Compound & Space group & System & observed & Functional & Remark & Result \\
\hline
CaPd12 & P6/mmm & - & - & PET-OMAD-S (machine-learned potential) & - & formation energy -0.07 eV/atom \\
CaOCl & - & point defect V$_{O}^{0}$ in a sheet, 24-atom simulation cell & - & DFT-LDA & - & EA 4.75 eV \\
Ti6Rh7Al16 & Fm-3m & Hf substituting for Ti, 1 in 6 & - & HSE06 hybrid DFT & doubtful: it includes the strain energy of another functional's geometry & energy of substitution -0.28 eV \\
rhombohedral Sr$_2$SnI$_6$ & R$\bar{3}$m, No. 166 & point defect In$_{Sn}$, 1 of 4 replaced & - & DD-r2SCANH & doubtful & calculated widest band gap in the vicinity of the Fermi level 1.202 eV; net μ$_{spin}$ per cell 1 Bohr magnetons \\
orthorhombic PtSnTe & Pca2$_1$, No. 29 & - & - & HSEsol & - & calculated minimum direct energy gap 0.372 eV \\
monoclinic PtGeSb(001) surface & P2$_1$/c, No. 14 & 8.8 Å thick film & - & PET-OMat-S (machine-learned potential) & - & surface energy σ 0.74 J/m^2 \\
rhombohedral Li$_3$TaSSe$_3$ & R3m, No. 160 & - & - & HSE06 hybrid DFT & - & calculated widest band gap in the vicinity of the Fermi level 3.638 eV; calculated energy separation between the highest filled and lowest empty states 3.638 eV \\
Fe2Co2Al & R-3m & (10-11) surface, 9.9 Å film & - & r2SCAN meta-GGA & - & average nearest-neighbour interatomic distance 2.356 Å; geometric slab thickness excluding atomic radii 9.190 Å; shortest interatomic distance d$_{min}$ 2.240 Å \\
hexagonal MnSe & P6$_3$/mmc, No. 194 & - & - & DFT-LDA & not the ground state & DOS near E$_F$ (about ±0.4 eV) 1.017 states/eV per atom; DOS spin polarization near E$_F$ -29.86 %; highest spin magnetic moment among all atomic sites 3.280 Bohr magnetons \\
monoclinic Ba$_2$BiSbO$_6$ & - & point defect Zn$_{Bi}$, 1 of 4 replaced & - & r2SCAN meta-GGA & - & calculated widest band gap in the vicinity of the Fermi level 2.250 eV; calculated energy separation between the highest filled and lowest empty states 0.000 eV \\
monoclinic KV$_5$S$_8$ & C2/m, No. 12 & point defect v$_{S}^{0}$ (site 1 of 4), relative to the pure elements, supercell of 28 atoms & - & HSE06 hybrid DFT & doubtful: it includes the strain energy of another functional's geometry & E$_f$ 2.90 eV \\
MoPt3 & P63/mmc & - & - & MACE-MPA-0 (machine-learned potential) & - & volume 15.2 A^3/atom \\
KCuO2 & Cmcm & (100) surface, 4.5 Å film & - & HSEsol & - & calculated electronic band gap 3.05 eV \\
trigonal Hf$_4$Sb$_2$AsP & P$\bar{3}$m1, No. 164 & - & - & PET-OMAD-S (machine-learned potential) & - & volume 20.6 A^3/atom \\
ScGeSe & P4/nmm & (100) surface, 9.2 Å film & - & N12 & - & electron work function 3.89 eV \\
hexagonal Nb$_4$GaC$_2$P & P$\bar{6}$m2, No. 187 & - & - & HSE06 hybrid DFT & - & DOS near E$_F$ (about ±0.2 eV) 0.309 states/eV per atom \\
trigonal Si$_5$C$_3$ & P3m1, No. 156 & point defect V$_{Si}^{0}$ (site 3 of 5), 32-atom simulation cell & - & DFT-LDA & - & DOS near E$_F$ (about ±0.4 eV) 0.107 states/eV per atom \\
alpha-Ga2O3 & R-3c & (11-20) surface, 5.0 Å film & Ga2O3 (β): electron affinity = 4 eV (bulk) & DFT (PBEsol) & - & EA 5.35 eV \\
orthorhombic Ca$_6$IrAg$_5$(100) surface & Cmmm, No. 65 & 7.6 Å thick film & - & DFT (PBEsol) & - & surface energy σ 0.69 J/m^2 \\
monoclinic Zr$_2$Nb$_2$WC$_5$ & Cm, No. 8 & point defect Ti$_{Zr}$ (site 2 of 2), 1 of 6 replaced & - & r2SCAN meta-GGA & - & DOS near E$_F$ (about ±0.4 eV) 0.304 states/eV per atom \\
Ag3Al & C2/c & (001) surface, 7.0 Å film & - & DFT (PBEsol) & doubtful & DOS near E$_F$ (about ±0.2 eV) 0.433 states/eV per atom \\
α-UO$_3$ & P$\bar{3}$m1, No. 164 & point defect Cl$_{O}$ (2-fold site), 1 of 27 replaced & - & HSE06 hybrid DFT & - & net μ$_{spin}$ per cell 1 Bohr magnetons; highest spin magnetic moment among all atomic sites 1.017 Bohr magnetons \\
rhombohedral Cr$_3$Fe(0001) surface & R$\bar{3}$m, No. 166 & 6.4 Å thick film & - & DFT (PBEsol) & - & surface energy σ 3.64 J/m^2 \\
2H graphite (C) & - & point defect Cl$_{C}$ (site 1 of 2), 1 of 48 replaced & - & DFT-LDA & doubtful: the cell's symmetry or starting geometry may have kept it from a lower structure & energy of substitution 9.30 eV \\
monoclinic NiAu$_5$In$_4$(110) surface & C2/m, No. 12 & 11.8 Å thick film & - & SG4 & doubtful: it includes the strain energy of another functional's geometry & surface energy σ 0.87 J/m^2 \\
orthorhombic InGeI$_3$(110) surface & Cmcm, No. 63 & 12.4 Å thick film & - & vdW-DF3-opt1 & doubtful: the cells may differ in a second way, such as a distortion that only some of them made, so their differences needn't come from the stated change & calculated minimum direct energy gap 1.795 eV \\
Ta3Ir4Al & P4/mmm & - & - & r2SCAN meta-GGA & - & calculated electronic band gap 0.00 eV \\
tetragonal CaLaCo$_4$Ge$_4$(101) surface & P4/mmm, No. 123 & 14.8 Å thick film & - & HSE06 hybrid DFT & - & electron work function 4.33 eV \\
SrPdIn4 & P21/m & Ca substituting for Sr, 1 in 4 & - & r2SCAN meta-GGA & - & unit cell dimension a 4.552 Å; b lattice parameter 7.572 Å; unit cell dimension c 8.806 Å; ⟨d$_{NN}$⟩ (dopant site, 17-fold coordination) 3.599 Å; relative change in mean atomic volume -1.093 % \\
monoclinic Lu$_4$Te$_2$SeS & P2/m, No. 10 & - & - & HSEsol & - & calculated electronic band gap 0.00 eV \\
trigonal In$_3$Al$_2$GaAs$_3$Sb$_3$ & P31m, No. 157 & - & - & SevenNet-l3i5 (machine-learned potential) & - & polycrystalline P-wave velocity 3.869 km/s; isotropic aggregate V$_S$ 2.003 km/s; θ$_D$ from elastic constants 215.3 K \\
orthorhombic MgIn$_3$Sn$_2$ & Cmmm, No. 65 & - & - & r2SCAN meta-GGA & - & formation energy 0.03 eV/atom \\